Computed values

Calculations on the reaction MoH2Cp2(g) + 4 CH3CH2OH(g) → Mo(s) + 4 CH3CHO(g) + 5 C2H4(g) with rev-vdW-DF2 (remark: this method missed its lab check, putting depositions too far uphill) yield an electronic reaction energy of 3.51 eV, a reaction free energy with each gas at 1 bar (200 °C) of -0.33 eV, a reaction free energy with each gas at 1 bar (300 °C) of -1.05 eV and a reaction free energy with each gas at 1 bar (400 °C) of -1.75 eV. Calculations on the reaction Rh(EtCp)(chd)(g) → Rh(s) + chd(g) + 7/6 C6H6(g) + H2(g) (chd: 1,3-cyclohexadiene) with r²SCAN+rVV10//rev-vdW-DF2 (remark: this method missed its lab check, putting depositions too far uphill) yield an electronic reaction energy of 0.48 eV, a reaction free energy with each gas at 1 bar (200 °C) of -1.21 eV, a reaction free energy with each gas at 1 bar (300 °C) of -1.51 eV and a reaction free energy with each gas at 1 bar (400 °C) of -1.81 eV. Calculations on the reaction Ru(tmm)(CO)3(g) + 2 N2H4(g) → Ru(s) + 2 C2H4(g) + 3 CO(g) + 3 H2(g) + 2 N2(g) (tmm: trimethylenemethane) with optB88-vdW//rev-vdW-DF2 (remark: this method missed its lab check, putting depositions too far uphill) yield an electronic reaction energy of 1.91 eV, a reaction free energy with each gas at 1 bar (200 °C) of -3.80 eV, a reaction free energy with each gas at 1 bar (300 °C) of -4.78 eV and a reaction free energy with each gas at 1 bar (400 °C) of -5.75 eV.